DFT results

| compound | space group | method | remark | magnetic moment [μB/atom] |
|---|---|---|---|---|
| CaPb3Te4 | Cmmm | r2SCAN+rVV10 | - | 0.00 |
| rock-salt YAs | - | revTPSS | - | 0.00 |
| sulvanite-type Cu$_{3}$TaTe$_{4}$ | - | HSEsol | - | 0.00 |
| LuBiS$_{3}$ | R3c | DFT (r2SCAN) | - | 0.00 |
| Sc$_{4}$PSe$_{3}$ | Cmmm | DFT (r2SCAN) | - | 0.00 |
| W$_{2}$AlB$_{2}$ | P4/mbm | DFT (r2SCAN) | - | 0.00 |
| Ra$_{4}$Bi$_{2}$O | I4mm | r2SCAN+rVV10 | - | 0.00 |
| W2Fe3Si | P63/mmc | DFT (r2SCAN) | - | 1.22 |
| Ni$_{5}$SnSe$_{2}$ | I4/mmm | DFT (r2SCAN) | the magnetic order is undecided | 0.00 |
| Cd$_{2}$PI | I$\bar{4}$2d | DFT (r2SCAN) | - | 0.00 |
| CuIn$_{3}$P$_{2}$Te$_{2}$ | P$\bar{4}$m2 | DFT (r2SCAN) | - | 0.00 |
| HoWB$_{4}$ | Pbam | DFT (r2SCAN) | 4f moments left out | 0.00 |
| Al$_{2}$BiP | I$\bar{4}$2d | DFT (r2SCAN) | - | 0.00 |
| Nb2Te2Se | C2/m | r2SCAN+rVV10 | - | 0.00 |
| ScZr2N2 | Immm | DFT (r2SCAN) | - | 0.00 |
| YSF | P6$_{3}$/mmc | r2SCAN+rVV10 | - | 0.00 |
| InGeTe$_{3}$ | P$\bar{3}$1m | rev-vdW-DF2 | - | 0.00 |
| BiAl₂Se₄ | P4/nnc, #126 | HSE06+D3 | - | 0.00 |
| orthorhombic CaZrO$_{3}$ | Pnma | hybrid DFT (HSE06) | - | 0.00 |
| Nb$_{2}$VB$_{6}$ | P6/mmm | r2SCAN+rVV10 | - | 0.00 |
| BaBiBS$_{4}$ | C2/m | DFT (r2SCAN) | - | 0.00 |
| K3In3Bi2 | Cmcm | DFT (r2SCAN) | - | 0.00 |
| BiMg2VO6 | Pnma | DFT (r2SCAN) | - | 0.00 |
| Ca$_{3}$CrS$_{5}$ | P6$_{3}$/mcm | DFT (r2SCAN) | - | 0.00 |